Computed values

compound; case; functional; remark; result
amorphous Al2O3 with 7.2 OH groups/nm²; "F atom (bonded to Mo; accepting an H bond from O; F-Mo 1.95 Å) of intact adsorbed MoF6, at a coverage of 0.90/nm²"; r2SCAN+rVV10; "one small patch, and a learned potential made the glass; the surface is metastable, as it has a lower form; includes a rearrangement of the slab; at best metastable, as a reacted form is lower; a bond of the surface opens"; "acceptor···H separation in the H bond accepted from O–H 2.01 Å; height above the topmost non-hydrogen atom of the adsorbate-free surface -0.9 Å"
amorphous InGaZnO4 with 6.9 OH groups/nm²; "F atom (no bond to the surface; accepting an H bond from O) of reacted NF3 (split into FNO (with O from the slab, with no bond to the surface), F (on Ga and Zn) and F (on Ga)), at a coverage of 0.86/nm²"; r2SCAN+rVV10; "one small patch, and a learned potential made the glass; the surface is metastable, as it has a lower form; other products may be lower"; "acceptor···H separation in the H bond accepted from O–H 1.63 Å; height above the topmost non-hydrogen atom of the adsorbate-free surface 2.0 Å"
(111) surface of TiN with a full NH overlayer where the next nitrogen layer would lie; "Cl atom (in Cl3Ti; bonded to Ti; accepting an H bond from N; Cl-Ti 2.31 Å; one of 2 alike) of the adsorbed product of the step N-H* + TiCl4 → N-TiCl3* + HCl, at a coverage of 1.08/nm²"; r2SCAN+rVV10; "an idealized termination; the product may have lower forms"; "acceptor···H separation in the H bond accepted from N–H 2.18 Å; height above the topmost non-hydrogen atom of the adsorbate-free surface 2.7 Å"
Si3N4 (amorphous, 4.3 NH2 + 4.3 NH per nm²); "Cl atom (bonded to Si; accepting an H bond from N; Cl-Si 2.08 Å; one of 2 alike) of intact adsorbed SiHCl3, at a coverage of 0.86/nm²"; r2SCAN+rVV10; "one small patch, and a learned potential made the glass; the surface is metastable, as it has a lower form"; "acceptor···H separation in the H bond accepted from N–H 2.55 Å; height above the topmost non-hydrogen atom of the adsorbate-free surface 1.3 Å"